DFT results

Formula & Space group & Case & Method & Remark & Result \\
\hline
β-Si$_{3}$N$_{4}$ & P6$_{3}$/m & defect pair of substitutional P on the Si site and substitutional P on the Si site, net spin 0 μB at charge +2 and 1 μB at charge +1 & r2SCAN & one charge is never the lowest (negative U); the pair isn't bound at some charges; such energies were too low in their lab check & vertical optical emission energy, conduction band to defect, charge +2 before capture 1.10 eV; vertical electron photoionization energy of the defect in charge state +1 4.16 eV; vertical luminescence energy for valence-band hole capture, initial defect charge +1 0.83 eV; E$_{abs}$ for hole photoemission to the valence band from q = +2 (vertical) 3.88 eV \\
cubic Y$_{2}$O$_{3}$ & Ia$\bar{3}$ & defect pair of an interstitial H atom and substitutional Hf on the Y site, charge -1, spin 1/2, on the Y site with 6 O at a mean 2.28 Å, about C1 symmetry, nucleus: Y with 6 O at 2.23 to 2.45 Å, with the most spin & DD-PBE0 on HSE06 geometries & - & site spin magnetisation (Voronoi-cell integration) 0.168 electrons \\
surface-hydroxylated m-HfO$_{2}$($\bar{1}$11) (2.3 OH_t and 2.3 OH_br per nm²) & - & surface O atom (bonded to Hf, and to W of the adsorbate; accepting an H bond from O; level with the adsorbate-free surface's top heavy atom) beside the adsorbed product of the step O-H* + W(NtBu)2(NMe2)2 → O-W(NtBu)2(NMe2)* + HNMe2, coverage 0.76 per nm² & r2SCAN+rVV10 & the product may have lower forms & length of the O–Hf bond 2.07 Å; O–W bond length to the adsorbate 1.86 Å; H···A hydrogen-bond length (accepted from O) 1.91 Å \\
LaCl3(10-10) & - & reaction La(OCH3)2* + Cl* + CH3OH(g) → La(OCH3)3* + HCl(g) at a top La atom (originally bonded to 8 Cl), 1.96 nm² cell & r2SCAN+rVV10 & not checked against measurements; a state may be metastable & ligand uptake energy (negative = exothermic) 0.68 eV \\
a-In-Zn-O (cation ratio In:Zn = 2:1) & - & O atom (bonded to 3 In and 1 Zn; 2.76 Å from the defect) at an O vacancy holding one H (charge -1; as H on metal; the missing O was bonded to 3 In; nearest metals In at 1.7 Å, In at 1.9 Å, In at 2.2 Å, In at 3.3 Å and In at 3.7 Å) & LAK on r2SCAN geometries & such values missed their lab check; a learned potential made the glass; it may ionize in a larger cell; metals trap two of the electrons, and in HSE06 such forms are almost never as stable as charge +1 & ¹⁷O quadrupolar coupling constant C_Q 2.21 MHz \\
dangling bond on a Ge atom back-bonded to two Ge and one Si, near the interface between SiO$_{2}$ and unstrained Si$_{0.25}$Ge$_{0.75}$(001) & - & 0.5 Å into the Si0.25Ge0.75 from interface 2, total charge +1, reaction: Ge-H → bare Ge + H in a nearby bond & HISS & one path at one site in one model; more than one step, with one saddle converged; a carrier stays in the bands, so the reacting atoms have another charge; the same calculation in HSE06 missed its lab check & activation barrier in the forward direction 2.38 eV; E$_{a}$,rev 0.79 eV \\
reactant complex of the gas-phase oxidative addition Ir(hfac)(CO) + CH3CH2I → Ir(C2H5)(hfac)I(CO) & - & singlet; hfac: hexafluoroacetylacetonate & ωB97X-D3(BJ) & - & C-I internuclear distance for the bond broken in going from reactants to products 2.13 Å; bond order (Mayer) of the C–I bond broken on going from reactants to products 0.99; iridium–carbon distance for the bond that the reaction forms 3.61 Å; Mayer bond order for the iridium–carbon bond established in the course of the reaction 0.00; iridium–iodine distance for the bond that the reaction forms 2.55 Å; Mayer bond order for the iridium–iodine bond established in the course of the reaction 0.70 \\
the reaction Co(Me-amd)2* → Co(CH3NC(CH2)NCH3)(Me-amd)* + H* on Si-terminated CoSi2(111) precovered with 2.7 N(CH3)2 per nm² & - & 1.49 nm² cell, Me-amd: N,N'-dimethylacetamidinate & harmonic transition-state theory on r2SCAN+rVV10//rev-vdW-DF2 & the same calculation in rev-vdW-DF2 missed its lab check on clean surfaces' barriers; may be too fast, as any rise to the separated fragments isn't counted; may be bound too weakly, as this method favours another spin & decadic logarithm of the reactive sticking coefficient at 300 °C in the absence of blocking by the layer 0.0 \\
sapphire (Al$_{2}$O$_{3}$) & - & defect pair of substitutional Zn on the Al site and substitutional Cl on the O site, charge +1, spin 1/2, about C1 symmetry, nucleus: O with 4 Al at 1.88 to 2.05 Å, 2.39 Å from the atom with the most spin & HSE06 & - & ¹⁷O Fermi contact term -28.8 MHz; anisotropic ¹⁷O hyperfine coupling constant b (A∥ = a + 2b) -31.2 MHz; e²qQ/h for ¹⁷O -1.34 MHz; η 0.86; site spin magnetisation (Voronoi-cell integration) 0.180 electrons; atomic s spin population ρ$_{s}$ (PAW sphere) 0.005 electrons \\
CuAu-type InGaAs$_{2}$ & - & Br$_{i}$ migration, an ordered alloy, path: the lowest for long-range travel within one plane, charge -1 & HSE06 & not checked against measurements & minimum eigenvalue of ΔP$_{ij}$ = P$_{ij}$(saddle) − ⟨P$_{ij}$(ground state)⟩, averaged over orientations, P being the elastic dipole tensor (positive for expansion) -3.1 eV; ΔP$_{2}$ (ΔP$_{1}$ ≤ ΔP$_{2}$ ≤ ΔP$_{3}$), principal values of the saddle-point elastic dipole minus the orientation-averaged ground-state dipole, positive = expansive 0.6 eV; maximum eigenvalue of the elastic dipole difference P$_{saddle}$ − ⟨P$_{gs}$⟩, with ⟨ ⟩ the average over orientations (positive = expansive) 12.0 eV \\
h-BN & - & defect pair of substitutional Si on the B site and a B antisite on the N site, at the measured lattice, charge 0, spin 1/2, about Cs symmetry, nucleus: B with 2 B at 1.61 Å and 1 Si at 1.76 Å, part of the defect and with the most spin & HSE06 & in a test radical the isotropic part was over 25% off the all-electron value & A(¹¹B) principal value (smallest in magnitude) 219 MHz; intermediate-magnitude principal value of the ¹¹B hyperfine tensor 220 MHz; ¹¹B hyperfine tensor eigenvalue of largest magnitude 288 MHz; core contribution to A$_{iso}$(¹¹B) -23.6 MHz \\
a-Ga-Zn-O (cation ratio Ga:Zn = 1:2) & - & Ga atom (bonded to 4 O at 1.84 to 1.91 Å), defect-free, quenched sample 5 & LAK on r2SCAN geometries & such values missed their lab check; a learned potential made the glass; the sign means little, as η is near 1 & C_Q (e²qQ/h) of ⁷¹Ga 15.2 MHz \\
a-In-Ga-O (cation ratio In:Ga = 1:2) & - & O atom (neighbours Ga at 1.88 Å (which has 4 O), Ga at 1.88 Å (5 O), In at 2.20 Å (5 O); 2.26 Å from the defect) at an O vacancy (charge +2; the missing O was bonded to 2 In and 2 Ga; nearest metals In at 2.0 Å, Ga at 2.3 Å, Ga at 2.4 Å, In at 2.5 Å and In at 3.5 Å), 1 eV broadening, energy scale calibrated to ZnO's measured peak & r2SCAN with half a core hole & such values missed their lab check; a learned potential made the glass & O K-edge onset energy (σ = 0.25 Mb) 532.00 eV; centroid energy of the O K-edge absorption spectrum between 528 and 548 eV 539.25 eV; photon energy of the 1st of 3 absorption maxima at the oxygen K edge 535.6 eV; energy of the 2nd of 3 peaks in the O K-edge XANES 539.0 eV; E$_{peak}$ (O K-edge absorption, peak 3 of 3) 544.8 eV \\
gas-phase reaction of Ru(CO)$_{3}$ with HF giving the oxidative-addition product RuHF(CO)$_{3}$ & - & - & PBE0-D3(BJ)//ωB97X-D3(BJ) & the same calculation in ωB97M-V missed its lab check on activation energies & enthalpy of the singlet transition state relative to the separated reactants at 298 K -11.5 kJ mol⁻¹ \\
the reaction O2* → 2 O* on Al-terminated NiAl(100) & - & - & RPBE//rev-vdW-DF2 & not checked against measurements & reaction energy relative to isolated adsorbed species, without coadsorbate interactions -4.42 eV \\
(100) face of MgO with no preadsorbed species & - & etch step SF4(g) → F (on 1 Mg) + SF3 (on 2 Mg and 1 O), with the surface's Mg-O parted (SF4 breaking its S-F bond), 1.41 nm² cell & r2SCAN+rVV10 & the saddle covers only a later part of the step; charges from the smooth valence density & q$_{Bader}$(TS) summed over the atoms from the gas -0.46 e \\
Rh & Fm$\bar{3}$m & free-standing (110) slab, 1.21 nm thick,, 9 atomic layers, with 9.8 H atoms/nm² adsorbed in an ordered layer on the top face, 300 K, current along [001] & r2SCAN & not checked against measurements; magnetic here, unlike the bulk, perhaps spuriously; functionals differ widely on its moments & ballistic electrical conductance per unit transverse length 17.9 G₀/nm; ballistic Landauer conductance per cross-sectional area G/A 1.15 ×10¹⁵ S/m²; ballistic conductance per unit area relative to bulk 0.482; conductivity relative to bulk at the same constant relaxation time 0.246; majority-spin ballistic conductance fraction G$_{maj}$/(G$_{maj}$ + G$_{min}$) 52 %; fraction of the adsorbate-free film's ballistic conductance along the same lattice direction 0.788 \\
β-Ga$_{2}$O$_{3}$ & - & substitutional Re on the Ga site, charge +3, spin 1/2, on the Ga site with 6 O at a mean 2.00 Å, about Cs symmetry, nucleus: O with 1 Re at 1.89 Å and 2 Ga at 1.96 Å, 1.89 Å from the atom with the most spin & HSE06 & - & ¹⁷O Fermi contact term 2.52 MHz; anisotropic ¹⁷O hyperfine coupling constant b (A∥ = a + 2b) 2.43 MHz; e²qQ/h for ¹⁷O 3.40 MHz; η 0.30; site spin magnetisation (Voronoi-cell integration) -0.013 electrons; atomic s spin population ρ$_{s}$ (PAW sphere) -0.001 electrons \\
reaction IrCp(CO)2* → Ir(cyclo[CCHCHCHCH])(CO)2* + H* on Ir(100) & - & - & rev-vdW-DF2 & this method puts whole depositions too far uphill; an adsorbate's ring lies on the surface, and has nearly left its metal & reaction energy relative to isolated adsorbed species, without coadsorbate interactions -0.59 eV \\
bare m-ZrO$_{2}$(001) surface & - & ordered monolayer of the amine C4H11N (R-NH2 → RNH2*, R = butyl), 2.48 molecules per nm², 2 per cell & BEEF-vdW on rev-vdW-DF2 geometries & this kind of calculation missed its lab check; such changes were mostly too negative; the surface may rebuild to a lower form; includes a rearrangement of the surface & work function shift ΔΦ on coating (vacuum-level step, excluding band bending) -1.49 eV \\
SiH$_{2}$(OH)-SnH$_{3}$ SiGeSn cluster at the second transition state of aqueous HO$_{2}$⁻ oxidation of its Si-Sn bond & - & 3 further explicit waters, etchant at 1 mol/L, multistep oxidation; at this point: Sn-O forms, Si-Sn breaks, O-O breaks and H transfer & B3LYP-D4/C-PCM & - & silicon–tin separation along the bond to the leaving group 2.755 Å; imaginary frequency magnitude 307 1/cm \\
Ge-Si bond breaking by HF$_{2}$⁻(aq) in SiGe modeled as a GeH$_{2}$F-SiH$_{3}$ cluster & - & 3 further explicit waters, etchant at 1 mol/L, associative path & ωB97M-V/C-PCM//B3LYP-D4 & this method missed its lab check; rough, as its top isn't a saddle; ωB97M-V's barriers for Ge and SiGe are far above those from measured etch rates & overall free-energy barrier ΔG‡ (25 °C, largest climb from the reactants or any earlier minimum) 156.6 kJ mol⁻¹; log10(k$_{Eyring}$/s⁻¹) per bond at 25 °C with 1 mol/L etchant -14.6 \\
pristine Ni(111) & - & surface Ni atom (bonded to 9 Ni, and to Mo of the adsorbate; 0.2 Å below the adsorbate-free surface's top heavy atom) beside the adsorbed product of the step MoCl5 → MoCl4* + Cl*, coverage 1.20 per nm² & PBEsol ΔSCF on r2SCAN+rVV10 geometries & its lab check passed, but had no case like this; the product may have lower forms; about the mean of a spin-split line & Ni 2p3/2 BE shift from the substrate signal 0.39 eV \\
RuSi & Pm-3m & dissolved Al, rich limits set by the pure elements or spontaneous vacancies, ignoring other compounds & r2SCAN & not checked against measurements & activation energy for interstitial diffusion at equilibrium under Ru-rich conditions, referenced to the most stable site 9.01 eV; activation energy for interstitial diffusion at equilibrium under Si-rich conditions, referenced to the most stable site 8.74 eV \\